DFT results

1. monoclinic K2HfF6 in C2/c, monoclinic, electron carriers: r²SCAN+SOC (remark: The electrons are so heavy that they may hop rather than move in bands, which the calculation assumes) Seebeck coefficient at 900 K (doping 1e+18 per cm³) -802 μV/K, Seebeck coefficient at 900 K (doping 1e+19 per cm³) -604 μV/K, Seebeck coefficient at 900 K (doping 1e+20 per cm³) -405 μV/K, Seebeck coefficient at 900 K (doping 1e+21 per cm³) -204 μV/K
2. monoclinic CdZn2O3 in Cc, monoclinic, electron carriers: HSE06+SOC Seebeck coefficient at 900 K (doping 1e+18 per cm³) -442 μV/K, Seebeck coefficient at 900 K (doping 1e+19 per cm³) -250 μV/K, Seebeck coefficient at 900 K (doping 1e+20 per cm³) -95 μV/K
3. rhombohedral Sr7Sn(BO3)6 in R-3, rhombohedral, hole carriers: HSE06+SOC (remark: The holes are so heavy that they may hop rather than move in bands, which the calculation assumes) Seebeck coefficient at 900 K (doping 1e+18 per cm³) 867 μV/K, Seebeck coefficient at 900 K (doping 1e+19 per cm³) 669 μV/K, Seebeck coefficient at 900 K (doping 1e+20 per cm³) 471 μV/K, Seebeck coefficient at 900 K (doping 1e+21 per cm³) 272 μV/K
4. monoclinic Ba3V4O13 in C2/c, monoclinic, hole carriers: HSE06+SOC (remark: The holes are so heavy that they may hop rather than move in bands, which the calculation assumes) Seebeck coefficient at 900 K (doping 1e+18 per cm³) 791 μV/K, Seebeck coefficient at 900 K (doping 1e+19 per cm³) 593 μV/K, Seebeck coefficient at 900 K (doping 1e+20 per cm³) 394 μV/K, Seebeck coefficient at 900 K (doping 1e+21 per cm³) 191 μV/K